Simulation summary

## the reaction HCOOH* → HCO* + OH* on Ir(211) precovered with 1.6 acac per nm², 1.82 nm² cell, acac: acetylacetonate
harmonic transition-state theory on optB88-vdW//rev-vdW-DF2 results
remark: the same calculation in rev-vdW-DF2 missed its lab check on clean surfaces' barriers; the layer rearranges into a lower form than its reference; the layer has a lower arrangement that the search missed; counts from the reactant's rearranged layer; the top may be too high, as its layer is in a higher form than the reactant's; the search may have missed a lower arrangement of the layer
log10(k<sub>f</sub>/s⁻¹) at 200 °C: 5.1
log10(k<sub>f</sub>/s⁻¹) at 300 °C: 6.3
log10(k<sub>f</sub>/s⁻¹) at 400 °C: 7.1

## the reaction HCOOH* → COOH* + H* on Ru(0001) precovered with 2.9 PF3 per nm², 1.02 nm² cell
harmonic transition-state theory on RPBE//rev-vdW-DF2 results
log10(k<sub>f</sub>/s⁻¹) at 200 °C: 5.9
log10(k<sub>f</sub>/s⁻¹) at 300 °C: 7.0
log10(k<sub>f</sub>/s⁻¹) at 400 °C: 7.8
log10 of the reverse rate constant in s⁻¹ at 300 °C, per site at unit coverages: 3.1

## reaction Rh(CH2CHCHCH2)(Cp)* → Rh(CH2CHCHCH2)* + (Cp)* on Rh(211) precovered with 7.3 CO per nm², 1.78 nm² cell
harmonic transition-state theory on optB88-vdW//rev-vdW-DF2 results
remark: the same calculation in rev-vdW-DF2 missed its lab check on clean surfaces' barriers; DFT didn't follow the whole path; may be too fast, as any rise to the separated fragments isn't counted
log10(k<sub>f</sub>/s⁻¹) at 200 °C: -4.5
log10(k<sub>f</sub>/s⁻¹) at 300 °C: -1.5
log10(k<sub>f</sub>/s⁻¹) at 400 °C: 0.7
log10 of the reactive sticking coefficient at 300 °C, neglecting site blocking by the layer: 0.0